Formula & System & Functional & Result \\
\hline
Y-doped wurtzite Al$_{0.67}$Sc$_{0.33}$N with Y on 16.7% of cation sites & (0001) film at -3% biaxial strain, one quasi-random Al24Sc16Y8N48 cell & r2SCAN+rVV10 & mean Born effective charge of N, ⊥ c -2.90 e; mean Z*$_{zz}$ of N (z ∥ c) -2.98 e \\
wurtzite-type AlN with beryllium substituted on 8.33% and zirconium on 8.33% of the cation sites & stress-free, one quasi-random Al40Be4Zr4N48 cell & r2SCAN+rVV10 & mean Born effective charge of N, ⊥ c -2.61 e; mean Z*$_{zz}$ of N (z ∥ c) -2.81 e \\
wurtzite-type AlN with zinc substituted on 12.5% and hafnium on 12.5% of the cation sites & stress-free, one quasi-random Al36Zn6Hf6N48 cell & r2SCAN+rVV10 & mean Born effective charge of N, ⊥ c -2.63 e; mean Z*$_{zz}$ of N (z ∥ c) -2.83 e \\
wurtzite-type GaN with calcium substituted on 12.5% and silicon on 12.5% of the cation sites & stress-free, one quasi-random Ga36Ca6Si6N48 cell & r2SCAN+rVV10 & mean Born effective charge of N, ⊥ c -2.67 e; mean Z*$_{zz}$ of N (z ∥ c) -2.76 e \\
wurtzite-type AlN with magnesium substituted on 8.33% and silicon on 8.33% of the cation sites & (0001) film at -3% biaxial strain, one quasi-random Al40Mg4Si4N48 cell & r2SCAN+rVV10 & mean Born effective charge of N, ⊥ c -2.52 e; mean Z*$_{zz}$ of N (z ∥ c) -2.65 e \\
wurtzite-type AlN with boron substituted on 4.17% and lutetium on 4.17% of the cation sites & stress-free, one quasi-random Al44B2Lu2N48 cell & r2SCAN+rVV10 & mean Born effective charge of N, ⊥ c -2.55 e; mean Z*$_{zz}$ of N (z ∥ c) -2.70 e \\
wurtzite-type AlN with calcium substituted on 8.33% and silicon on 8.33% of the cation sites & (0001) film at +1% biaxial strain, one quasi-random Al40Ca4Si4N48 cell & r2SCAN+rVV10 & mean Born effective charge of N, ⊥ c -2.57 e; mean Z*$_{zz}$ of N (z ∥ c) -2.71 e \\
wurtzite-type AlN with magnesium substituted on 8.33% and titanium on 8.33% of the cation sites & (0001) film at +2% biaxial strain, one quasi-random Al40Mg4Ti4N48 cell & r2SCAN+rVV10 & mean Born effective charge of N, ⊥ c -2.59 e; mean Z*$_{zz}$ of N (z ∥ c) -2.82 e \\
wurtzite-type GaN with magnesium substituted on 4.17% and niobium on 2.08% of the cation sites & stress-free, one quasi-random Ga45Mg2NbN48 cell & r2SCAN+rVV10 & mean Born effective charge of N, ⊥ c -2.64 e; mean Z*$_{zz}$ of N (z ∥ c) -2.78 e \\
Ga-doped wurtzite Al$_{0.75}$Sc$_{0.25}$N with Ga on 16.7% of cation sites & (0001) film at +3% biaxial strain, one quasi-random Al28Sc12Ga8N48 cell & r2SCAN+rVV10 & mean Born effective charge of N, ⊥ c -2.72 e; mean Z*$_{zz}$ of N (z ∥ c) -2.95 e \\
Ti,C-codoped wurtzite Al$_{0.67}$Sc$_{0.33}$N with 4.17% of the cation sites occupied by Ti and 4.17% of the anion sites by C & stress-free, one quasi-random Al30Sc16Ti2C2N46 cell & r2SCAN+rVV10 & mean Born effective charge of N, ⊥ c -2.80 e; mean Z*$_{zz}$ of N (z ∥ c) -2.98 e; mean Born effective charge of C, ⊥ c -2.94 e; mean Z*$_{zz}$ of C (z ∥ c) -3.06 e \\
wurtzite-type AlN with beryllium substituted on 8.33% and hafnium on 8.33% of the cation sites & stress-free, one quasi-random Al40Be4Hf4N48 cell & r2SCAN+rVV10 & mean Born effective charge of N, ⊥ c -2.58 e; mean Z*$_{zz}$ of N (z ∥ c) -2.79 e \\
B-doped wurtzite Al$_{0.67}$Sc$_{0.33}$N with B on 16.7% of cation sites & stress-free, one quasi-random Al24Sc16B8N48 cell & r2SCAN+rVV10 & mean Born effective charge of N, ⊥ c -2.79 e; mean Z*$_{zz}$ of N (z ∥ c) -2.90 e \\
wurtzite-type AlN with strontium substituted on 4.17% and hafnium on 4.17% of the cation sites & stress-free, one quasi-random Al44Sr2Hf2N48 cell & r2SCAN+rVV10 & mean Born effective charge of N, ⊥ c -2.59 e; mean Z*$_{zz}$ of N (z ∥ c) -2.75 e \\
w-Al$_{0.75}$Sc$_{0.25}$N with Be at 12.5% of the metal sites and charge-balancing vacancies at 4.17% of the N sites & stress-free, one quasi-random Al30Sc12Be6N46 cell & r2SCAN+rVV10 & mean Born effective charge of N, ⊥ c -2.69 e; mean Z*$_{zz}$ of N (z ∥ c) -2.83 e \\
wurtzite-type AlN with magnesium substituted on 16.7% and tantalum on 8.33% of the cation sites & (0001) film at +2% biaxial strain, one quasi-random Al36Mg8Ta4N48 cell & r2SCAN+rVV10 & mean Born effective charge of N, ⊥ c -2.56 e; mean Z*$_{zz}$ of N (z ∥ c) -2.78 e \\
wurtzite-type GaN with magnesium substituted on 16.7% and hafnium on 16.7% of the cation sites & (0001) film at -2% biaxial strain, one quasi-random Ga32Mg8Hf8N48 cell & r2SCAN+rVV10 & mean Born effective charge of N, ⊥ c -2.68 e; mean Z*$_{zz}$ of N (z ∥ c) -2.83 e \\
wurtzite-type AlN with beryllium substituted on 12.5% and zirconium on 12.5% of the cation sites & stress-free, one quasi-random Al36Be6Zr6N48 cell & r2SCAN+rVV10 & mean Born effective charge of N, ⊥ c -2.66 e; mean Z*$_{zz}$ of N (z ∥ c) -2.85 e \\
wurtzite-type AlN with magnesium substituted on 8.33% and zirconium on 8.33% of the cation sites & (0001) film at +3% biaxial strain, one quasi-random Al40Mg4Zr4N48 cell & r2SCAN+rVV10 & mean Born effective charge of N, ⊥ c -2.62 e; mean Z*$_{zz}$ of N (z ∥ c) -2.87 e \\
wurtzite-type AlN with indium substituted on 4.17% and lutetium on 4.17% of the cation sites & stress-free, one quasi-random Al44In2Lu2N48 cell & r2SCAN+rVV10 & mean Born effective charge of N, ⊥ c -2.56 e; mean Z*$_{zz}$ of N (z ∥ c) -2.72 e \\